PBEsol on HSE06 geometries gives Mg_Ga-Mn_Ga in hexagonal gallium nitride (charge -1, spin 2, about Cs symmetry, nucleus: Ga with 4 N at 1.93 to 1.95 Å, 3.18 Å from the atom with the most spin, mean of 2 alike) a quadrupole coupling eQVzz/h of ⁶⁹Ga of -3.56 MHz and a net spin on the atom (in its Voronoi cell) of 0.013 electrons.
HSE06 predicts that Ge_Ga-Zn_Ga in β-gallium(III) oxide [C2/m] (charge +1, spin 1/2, on the Ga site with 4 O at a mean 1.84 Å and the Ga site with 4 O at a mean 1.84 Å, about C1 symmetry, nucleus: Ga with 4 O at 1.81 to 1.91 Å, 1.91 Å from the atom with the most spin) has a quadrupole coupling eQVzz/h of ⁶⁹Ga of 30.0 MHz, a field-gradient asymmetry η of 0.74, a net spin on the atom (in its Voronoi cell) of -0.006 electrons, a net s spin on the atom (in its PAW sphere) of -0.004 electrons, a net p spin on the atom (in its PAW sphere) of -0.008 electrons and a net d spin on the atom (in its PAW sphere) of 0.004 electrons.